Computed values

Calculations on the (100) surface of GdVO3 (Pnma) (11.2 Å film) with MACE-MPA-0 (machine-learned potential) (remark: not the ground state) yield a surface energy per unit area of 1.28 J/m^2.